Simulation summary

## Pm-3m KMgF3(100) on R-3m YOF(0001)
r2SCAN+rVV10 results
work of separation W_sep: 0.428 J m⁻²
shortest interatomic distance across the interface: 2.00 angstrom
interface dipole: -0.303 eV

## SrO2(001) [I4/mmm]/BaS(100) [Fm-3m]
r2SCAN+rVV10 results
work of separation W_sep: 0.452 J m⁻²
shortest interatomic distance across the interface: 2.71 angstrom
interface dipole: 0.0165 eV